formula  space group  method  Ag3TeSe3Br–Ag3TeSe3Cl mixing energy (R3m endmembers as reference) [meV/atom]
Ag6Te2Se6BrCl  R3m, rhombohedral  hybrid DFT (HSE06)  0.036